First-principles data

Crystal	Space group	Case	Method	Bulk modulus B [GPa]
BaSeO4 (barium selenate)	F-43m, cubic	fixed BaSO4 cell	PBEsol	88
ZrNb3Mo2N6	P3m1	-	PET-OMAD-S (machine-learned potential)	303
GaAlPSb	Pmm2	-	r²SCAN	69
NaAs	P212121, orthorhombic	-	PET-OMat-S (machine-learned potential)	22
TaSiC2	R3m	on the lattice of TiSiC2	PBEsol	252
Ni6BSn2	P-62m	-	MACE-MPA-0 (machine-learned potential)	145
InGa4N5	R3m	-	PET-OMat-S (machine-learned potential)	151
ordered PdGe0.5Si0.5	Pmc21, orthorhombic	-	SevenNet-0 (machine-learned potential)	123